First-principles data

crystal & case & functional & d_min(Cl_ads···O_surf), nonbonded [Å] \\
\hline
atomic Cl adsorbed on bare α-MoO3(010) & coverage 0.77 per nm² & r2SCAN+rVV10 & 2.58 \\